We ran r²SCAN on CuMg₂Ge (P2₁/m, No. 11) and found that its volume-specific absorption cross-section σ_abs/V of a small sphere in H₂O (400–700 nm) is 12 μm²/μm³ and its volume-specific absorption cross-section σ_abs/V of a small sphere in H₂O (700–1350 nm) is 5.7 μm²/μm³.
We ran r²SCAN on Al₃Ga₄ZnSr₂ (P4̄m2, No. 115) and found that its volume-specific absorption cross-section σ_abs/V of a small sphere in H₂O (400–700 nm) is 10 μm²/μm³ and its volume-specific absorption cross-section σ_abs/V of a small sphere in H₂O (700–1350 nm) is 5.5 μm²/μm³.
We ran r²SCAN on Ce₂SbO₂ (I4/mmm, No. 139) and found that its volume-specific absorption cross-section σ_abs/V of a small sphere in H₂O (400–700 nm) is 18 μm²/μm³ and its volume-specific absorption cross-section σ_abs/V of a small sphere in H₂O (700–1350 nm) is 9.0 μm²/μm³.
We ran r²SCAN on HfInBa₂O₆ (Fm3̄m, No. 225) and found that its volume-specific absorption cross-section σ_abs/V of a small sphere in H₂O (400–700 nm) is 1.2 μm²/μm³ and its volume-specific absorption cross-section σ_abs/V of a small sphere in H₂O (700–1350 nm) is 22 μm²/μm³.
When Ni₂Nb₃ (I4/mmm, No. 139) is calculated with r²SCAN, the volume-specific absorption cross-section σ_abs/V of a small sphere in H₂O (400–700 nm) is 9.7 μm²/μm³ and the volume-specific absorption cross-section σ_abs/V of a small sphere in H₂O (700–1350 nm) is 4.2 μm²/μm³.
When InRu₄Sc₅ (P4/mmm, No. 123) is calculated with r²SCAN, the volume-specific absorption cross-section σ_abs/V of a small sphere in H₂O (400–700 nm) is 14 μm²/μm³ and the volume-specific absorption cross-section σ_abs/V of a small sphere in H₂O (700–1350 nm) is 8.9 μm²/μm³.
We ran r²SCAN on Ga₄InMg (F4̄3m, No. 216) and found that its volume-specific absorption cross-section σ_abs/V of a small sphere in H₂O (400–700 nm) is 2.8 μm²/μm³ and its volume-specific absorption cross-section σ_abs/V of a small sphere in H₂O (700–1350 nm) is 0.74 μm²/μm³.
We ran r²SCAN on Zn₂Pt₂ZrSc (P3̄m1, No. 164) and found that its volume-specific absorption cross-section σ_abs/V of a small sphere in H₂O (400–700 nm) is 17 μm²/μm³ and its volume-specific absorption cross-section σ_abs/V of a small sphere in H₂O (700–1350 nm) is 6.2 μm²/μm³.